DFT results

W_Hf-v_Hf in ordered Hf0.5Zr0.5O2 in Pc, no. 7 (chemically ordered alloy) was studied in r2SCAN meta-GGA (remark: the host may rearrange around W_Hf–v_Hf(+1); W_Hf–v_Hf can rearrange into a lower defect; a level of W_Hf–v_Hf may be missing), where its metastable ε(+1/0) − Ev equals 0.87 eV. Ta on Hf's site next to Zr on Hf's site in HfO2 in Pca21 was studied in r2SCAN meta-GGA, where its metastable ε(-1/-2) − Ev equals 4.48 eV and its metastable ε(-2/-3) − Ev equals 4.42 eV.